DFT results

Compound	Case	Method	Remark	Result
free-standing (011) slab of antipolar orthorhombic (Pbca) ZrO$_{2}$ with 12 cation layers	indexed with a = 10.1 Å, b = 5.3 Å, c = 5.1 Å, no adsorbates	r2SCAN+rVV10	not checked against measurements	effective coordination number in cation layer 1 (counted from the surface, mean of both faces) 4.7; effective coordination number in cation layer 2 (counted from the surface, mean of both faces) 6.3; effective coordination number in cation layer 3 (counted from the surface, mean of both faces) 6.8; effective coordination number in cation layer 4 (counted from the surface, mean of both faces) 6.8; effective coordination number in cation layer 5 (counted from the surface, mean of both faces) 6.8; effective coordination number in cation layer 6 (counted from the surface, mean of both faces) 6.8
vacuum-separated Hf$_{0.5}$Zr$_{0.5}$O$_{2}$ (111) slab containing 5 cation layers and constructed from the monoclinic structure (space group P21/c)	alternating planes of hafnium and zirconium, subjected to a biaxial strain of +3%, pristine surfaces	r2SCAN+rVV10	not checked against measurements	effective coordination number in cation layer 1 (counted from the surface, mean of both faces) 5.2; effective coordination number in cation layer 2 (counted from the surface, mean of both faces) 6.6; effective coordination number in cation layer 3 (counted from the surface, mean of both faces) 6.6
vacuum-separated HfO$_{2}$ (100) slab containing 6 cation layers and constructed from the monoclinic structure (space group P21/c)	27 Å² surface cell, 1 HCl added to each of the top and bottom faces	r2SCAN+rVV10	not checked against measurements	effective coordination number in cation layer 1 (counted from the surface, mean of both faces) 5.9; effective coordination number in cation layer 2 (counted from the surface, mean of both faces) 6.7; effective coordination number in cation layer 3 (counted from the surface, mean of both faces) 6.8